Computed values

- Cu₂SiS₃ in Fdd2, #43, Te replacing S (site 3 of 3), 1 out of 12: HSE06 energy of substitution 0.9 eV
- Ca₂PN₃ (001) surface in Cmce, #64, 16.8 Å slab: TM (remark: doubtful: it includes the strain energy of another functional's geometry) surface formation energy 1.3 J/m2
- CaMgAgInSe₄ in I4̄, #82: HSE06 θD from elastic constants 173.2 K
- ScHfP2 in R-3m, (10-10) surface, 4.2 Å film: r2SCAN+SOC density of states within about 0.2 eV of the Fermi energy 0.472 states/eV per atom